DFT results

r2SCAN predicts that an O atom (bonded to 2 In and 1 Ga; 3.87 Å from the defect) (the lower in coupling of 2 such) at interstitial H (charge +1; as a hydroxyl; nearest metals In at 2.5 Å, In at 2.6 Å, In at 2.7 Å, In at 2.7 Å and Ga at 3.2 Å) in amorphous In-Ga-O with In:Ga = 2:1 (remark: such values missed their lab check; a learned potential made the glass; the sign means little, as η is near 1) has a C_Q(¹⁷O) of 4.34 MHz and a η (EFG) of 0.99.
r2SCAN on HSE06 geometries gives Pb substituting for Zn (PbZn) in B4 OZn (charge +1, spin 1/2, about C3v symmetry, nucleus: Zn with 4 O at 1.95 to 2.00 Å, 3.32 Å from the atom with the most spin, mean of 3 alike) a C_Q(⁶⁷Zn) of 9.97 MHz and a net unpaired spin inside the atomic Voronoi polyhedron of 0.001 electrons.
HSE06 ΔSCF on r2SCAN geometries gives Al on Zr's site next to Ga on Hf's site in HfZrO4 in Pc (polar orthorhombic phase, Hf and Zr in alternate (001) planes, charge -2, atom: O with 1 Al at 1.87 Å, 1 Ga at 1.91 Å and 1 Zr at 2.20 Å, 1.9 Å from the defect) (remark: such values missed their lab check) an oxygen 1s core-electron binding energy minus its value at the same site in the defect-free lattice of -0.32 eV and a ΔE_B(O 1s) relative to the perfect-crystal O site average of -0.56 eV.
r2SCAN on HSE06 geometries predicts that the Ga–Ti complex (GaSi–TiSi) in 4H-CSi (4H polytype, charge 0, spin 1/2, on the hexagonal site of Si and the quasi-cubic site of Si, about Cs symmetry, nucleus: Si with 4 C at 1.85 to 1.90 Å, 1.85 Å from the atom with the most spin, mean of 2 alike) (remark: probably depends on the cell's size) has a net unpaired spin inside the atomic Voronoi polyhedron of 0.000 electrons.
HISS gives a C vacancy near the interface of SiO2 on 4H-SiC(11-20) (6.9 Å into the 4H-SiC from interface 1, at a site bonded to 4 Si, Fermi level at the VBM of 4H-SiC, against graphite) (remark: one site in one model; not checked against measurements) a formation energy (q = +2) of 1.39 eV, a formation energy (q = +1) of 3.31 eV, a formation energy (q = 0) of 5.30 eV, a formation energy (q = -1) of 8.52 eV and a formation energy (q = -2) of 11.56 eV.
r2SCAN ΔSCF on r2SCAN+rVV10 geometries gives a C atom (bonded to 2 H, C and S) of intact adsorbed EtSH on (100)-oriented Si0.5Ge0.5 with a bare surface (tilted dimers, p(2×2) superstructure) (areal coverage of 0.82 per square nanometer) (remark: not checked against measurements; one random arrangement of the alloy) an initial-state part of the C 1s shift (relative to C bonded to 2 H, C and S in gaseous EtSH) of 1.38 eV.
PBEsol predicts that wurtzite AlN co-doped with Mg (6.25% of cation sites) and Mo (2.08% of cation sites) (zero stress, one Al44Mg3MoN48 SQS supercell, best unconstrained minimum-energy path found for switching 48 f.u.) (remark: not checked against measurements) has a ferroelectric switching energy barrier of 74.7 meV per formula unit.
harmonic transition-state theory on optB88-vdW//rev-vdW-DF2 gives the reaction Mo((CH3)3CN)2Cl2* → Mo((CH3)3CN)2Cl* + Cl* on Mo(110) precovered with 6.8 Cl per nm² (1.75 nm² of surface per periodic cell) (remark: the same calculation in rev-vdW-DF2 missed its lab check on clean surfaces' barriers; an earlier saddle may be higher; may be too fast, as any rise to the separated fragments isn't counted) a log10(reaction probability per collision from the gas) at 300 °C, site blocking by the layer ignored of 0.0.
PBEsol predicts that a step kink (step edge ∥ [1-11]) on the (110) surface of AlNi in Pm-3m, no. 221 (unreconstructed vicinal (6 5 -2) surface, kink spacing 8.3 Å, terrace width 7.7 Å, kink with 0.5 extra Al atoms relative to bulk and terraces, Al atom with 7 neighbours within 2.98 Å) has a displacement u_⊥ from the bulk lattice site (normal to the vicinal plane, positive outwards) of -0.13 Å and an average relative bond-length change Δd/d_bulk of -1.7 %.
r2SCAN predicts that Ge_Al at the Sb core of the 90° Shockley partial dislocation in AlSb in F-43m, no. 216 (Burgers vector 1/6⟨112⟩, line along ⟨110⟩, glide plane (111), core structure: glide set, with the double-period reconstruction, one defect per 17.5 Å of line) has a distance between Ge and its closest neighboring atom at the core, charge -2 of 2.64 Å, a Löwdin charge on Ge at the dislocation core in charge state -2 of -0.08 e, a Hirshfeld-projected atomic moment of germanium at the dislocation core for defect charge -2 of 0.01 Bohr magnetons, a core-centre distance of the minimum-energy site, charge -2 of 0.5 Å and a percentage excess in Voronoi volume, in the pristine core, at its preferred site in charge state -2 of 2.0 %.
LAK on r2SCAN geometries predicts that an O atom (neighbours Ga at 1.84 Å (which has 4 O), Ga at 1.87 Å (4 O), Ga at 1.88 Å (4 O); 2.55 Å from the defect) at an O vacancy (charge 0; the missing O was bonded to 3 Ga; nearest metals Ga at 1.4 Å, Ga at 1.7 Å, Ga at 2.4 Å, Ga at 3.5 Å and In at 3.6 Å) in amorphous indium gallium zinc oxide with an atomic ratio of In:Ga:Zn = 1:4:1 (remark: such values missed their lab check; a learned potential made the glass) has a C_Q(¹⁷O) of 5.28 MHz and a η (EFG) of 0.30.
PBEsol predicts that the Sb solute atom at the (111) surface of Cu in Fm-3m, no. 225 (close-packed, square-faceted A steps separated by 12.4 Å terraces on unreconstructed vicinal (557), one Sb for every 7.6 Å of step) (remark: the same calculation in r2SCAN+rVV10 missed its lab check) has a step binding energy (most stable step site vs. most stable terrace site, positive if the step is favored) of 0.40 eV, a change in step energy per unit length on moving Sb from the terrace to the step of -53 meV/Å, a log10 of the step-to-terrace site occupancy ratio (most stable site of each, dilute Boltzmann estimate at 25 °C) of 6.8, a log10 of the step-to-terrace site occupancy ratio (most stable site of each, dilute Boltzmann estimate at 200 °C) of 4.3 and a log10 of the step-to-terrace site occupancy ratio (most stable site of each, dilute Boltzmann estimate at 400 °C) of 3.0.
r2SCAN+rVV10 gives fluorinated anatase TiO2(101), with 5.2 terminal F and 5.2 bridging F per nm², after adsorbing 1.7 HF per nm² (simulation cell with a 1.16 nm² cross-section parallel to the surface) (remark: a rebuilt layer, which a real surface needn't reach) a q_Ti from Bader analysis before modification, averaged over surface Ti that will bond to 1 added F of 2.38 e, a Q_Bader (mean, after modification) of surface Ti bonded to 1 added F of 2.37 e, a bond distance before modification, averaged over the intact back bonds to the F and O neighbors of surface Ti that goes on to bind 1 added F of 1.944 Å and an avg. length of intact Ti–F/Ti–O back bonds, after modification, surface Ti with 1 added F of 1.946 Å.
r2SCAN+rVV10 predicts that the band of the antisymmetric C-H stretch of CH3 bonded to two Rh (one mode per cell) at the reacting site before the step Me* + H* → CH4 (earlier: CH4 dissociates at a bond to H) on adsorbate-free Rh(111) (cell covering 1.0 square nanometres) (remark: such values missed their lab check in r2SCAN+rVV10) has a harmonic wavenumber of 3074 1/cm, an anharmonic frequency (Morse estimate) of 2939 1/cm and a harmonic freq. (deuterated, H → D) of 2279 1/cm.
RPBE predicts that C substituting for Si at the metastable form of the coincidence interface of Si-terminated NiSi2(111) with N-terminated TiN(111) (Γ = 1/0.88 atoms/nm², 7:12 interface supercell, twisted by 10.9°, TiN lattice strained -2.8% and -2.8%) (remark: not checked against measurements; an idealized interface, with no sites tried inside the TiN; the clean interface may be only metastable; the solute relaxes over 1 Å off that site) has a segregation energy from its most stable form, off the lattice sites beside an empty Si site, in bulk NiSi2 (negative if bound) (most stable site) of -2.07 eV.
r2SCAN predicts that Pb substituting for Zn (PbZn) in cubic SeZn (μ_tot(q = +2) = 0 μB, μ_tot(q = +1) = 1 μB) (remark: this method missed its lab check) has a charge-state transition level (+/2+) referenced to the VBM of 0.03 eV and a charge-state transition level (+/2+) under the CBM of 1.84 eV.